First-principles data

At the r2SCAN's bands fitted to HSE06's (with spin-orbit coupling) level, ZnAl2GeN4 (I-42m) shows an E$_g$ used (HSE06+SOC) of 4.24 eV.
According to r2SCAN's bands fitted to HSE06's (with spin-orbit coupling), Sc$_2$O$_2$S (P6$_3$/mmc, hexagonal) has an E$_g$ used (HSE06+SOC) of 3.16 eV.
According to r2SCAN's bands fitted to HSE06's (with spin-orbit coupling), AsS2 (P21) has an E$_g$ used (HSE06+SOC) of 2.05 eV.
At the r2SCAN's bands fitted to HSE06's (with spin-orbit coupling) level, chalcopyrite CdGeP$_2$ (I$\bar{4}$2d, tetragonal) (temperature: 600, bands: hse06, carriers: electrons, doping: 19) shows an E$_g$ used (HSE06+SOC) of 1.68 eV.